* Ga2Sn4BiAs (Aem2), +3.6% biaxial strain in the (001) plane, other dimensions held: PET-OMat-S (machine-learned potential) energy relative to the unstrained cell 20.36 meV/atom, mean in-plane stress, positive in tension 2.529 GPa
* SnGeSe2 (C2/m), +2% uniaxial strain along [0001], other dimensions held: DFT (r2SCAN) energy relative to the unstrained cell 2.581 meV/atom, uniaxial stress, positive in tension 1.819 GPa